{"compound": "Sr-Mg-Pt-Ga compound SrMg₂PtGa", "system": "(100) surface slab, about 9 Å thick, with Al for the outermost Ga", "method": "PBEsol", "mean nearest-neighbour distance [Å]": 2.666, "vertical distance between the top and bottom atoms [Å]": 6.844, "distance from a substituted site to the nearest host atom in the film [Å]": 2.381}
{"compound": "(010)-oriented monoclinic Cu₂HgGeSTe₃ surface", "space_group": "Cm, No. 8", "system": "12.7 Å film", "method": "r²SCAN", "mean nearest-neighbour distance [Å]": 2.417, "extent of the slab's atomic coordinates along the surface normal [Å]": 13.00, "minimum nearest-neighbour distance [Å]": 2.135}
{"compound": "YNi2Cu4", "system": "(101) film, about 8 Å thick (on the ordered crystal's own axes), with Pd for the outermost Cu", "method": "PBEsol", "mean nearest-neighbour distance [Å]": 2.431, "vertical distance between the top and bottom atoms [Å]": 6.232, "distance from a substituted site to the nearest host atom in the film [Å]": 2.484}
{"compound": "(11-20)-oriented trigonal SrMnTeO₆ surface", "space_group": "P312, No. 149", "system": "7.6 Å film", "method": "HSE06", "mean nearest-neighbour distance [Å]": 1.897, "extent of the slab's atomic coordinates along the surface normal [Å]": 7.191, "minimum nearest-neighbour distance [Å]": 1.655}
{"compound": "ordered Ba₀.₅Sr₀.₅", "system": "(10-10) surface slab, about 11 Å thick, with Cs for the outermost Ba", "method": "PBEsol", "mean nearest-neighbour distance [Å]": 4.138, "vertical distance between the top and bottom atoms [Å]": 10.71, "distance from a substituted site to the nearest host atom in the film [Å]": 4.715}
{"compound": "(110)-oriented monoclinic Cs₂NbBr₂I₄ surface", "space_group": "C2/m, No. 12", "system": "6.8 Å film", "method": "r²SCAN", "mean nearest-neighbour distance [Å]": 2.926, "extent of the slab's atomic coordinates along the surface normal [Å]": 4.556, "minimum nearest-neighbour distance [Å]": 2.557}
{"compound": "ScPoBr", "space_group": "Pmmn", "system": "sheet, 2 layers", "method": "HSE06+D3", "mean nearest-neighbour distance [Å]": 2.779, "vertical distance between the top and bottom atoms [Å]": 13.93, "average interlayer distance d [Å]": 8.136}
{"compound": "MnAl3", "space_group": "P42/mnm", "system": "(100) surface, 15.5 Å film", "method": "r²SCAN", "mean nearest-neighbour distance [Å]": 2.424, "extent of the slab's atomic coordinates along the surface normal [Å]": 14.65, "minimum nearest-neighbour distance [Å]": 2.395}